Task: estimate the MS1 result for V2CrS6 (P-31m) (remark: doubtful: it includes the strain energy of another functional's geometry).
Answer: energy of mixing from VS2 and CrS2 in the P-3m1 structure -6.235 meV/atom